At the level of a mean-field microkinetic model on r2SCAN+rVV10//rev-vdW-DF2 (worse than guessing on published processes), thermal ALD of Ru on Ru(10-15) from Ru(acac)3, then O3 (doses: 10 Pa for 2 s then 100 Pa for 10 s, with 5 s purges, acac: acetylacetonate) (remark: this model missed its lab check; every site acts as a step edge in the model; the precursor already loosens a ligand as it lands; the model has no sink for the precursor's carbon, so any that stays limits growth; saturation is unsure, as dense layers rebuild the surface) shows a bottom of the ALD process temperature window, scan of 50–400 °C of 175 °C.